First-principles data

* rhombohedral Zr4TlC2Bi3 (R-3m), (0001) face: RPBE (remark: on (0001), next to Bi and Tl) dissociative adsorption barrier of gas-phase H2 (RPBE) 1.94 eV, DFT-RPBE transition state energy for dissociative chemisorption of H2 1.94 eV, dissociative chemisorption energy of H2 with fragments on neighbouring sites at the RPBE level 1.77 eV
* Ag8CuV7F48 (C2/m): HSE06 calculated band gap E_g 0.00 eV
* rhombohedral magnesium vanadium oxide Mg6V2O9 (R-3): HSE06 calculated band gap E_g 2.93 eV
* tetragonal magnesium chromium selenide MgCr3Se4 (I4/mmm): r2SCAN enthalpy of formation -0.87 eV atom⁻¹